r²SCAN+rVV10 gives Ta<sub>3</sub>I<sub>7</sub> (Cmce) an electron mass (along a) of 2.5 m_e, an electron mass (along c) of 4.8 m_e and an electron mass (along b) of 5.8 m_e.
r²SCAN+U+rVV10 gives ZnMoF<sub>6</sub> (C2/m) an electron mass (at 6° from [10−1]) of 24 m_e and an electron mass (at 6° from [101]) of 35 m_e.